{"compound": "zincblende BN", "system": "Mg–vacancy defect pair (Mg_B–V_B), charge -1, spin 1/2, about C1 symmetry, nucleus: B with 4 N at 1.50 to 1.58 Å, 1.53 Å from the atom with the most spin", "method": "r²SCAN on HSE06 geometries", "remark": "the ground state is unsure", "e²qQ/h for ¹¹B [MHz]": -0.67, "net spin within the atom's Voronoi cell [electrons]": -0.008}